GGA-PBEsol predicts that Hf$_2$TiSi$_3$O$_{12}$ in No. 3 (remark: doubtful: the cell and its end members may not have kept one structure) has an energy of mixing from TiSiO4 and HfSiO4 in the P2 structure of -11.72 meV/atom.